Simulation summary

| Formula | Symmetry | Functional | Result |
|---|---|---|---|
| SnMoV₂Zr₂ | Cmcm, no. 63 | GGA-PBE | volume 18.3 Å3/atom |
| Fe₄KS₅ | C2/m, no. 12 | r²SCAN | magnetic moment per atom 0.00 Bohr magnetons per atom |
| RhScS₃ | R3̄, no. 148 | r²SCAN | volume 19.6 Å3/atom |
| KAs₂Te | Pnma, no. 62 | r²SCAN+rVV10 | volume 32.2 Å3/atom |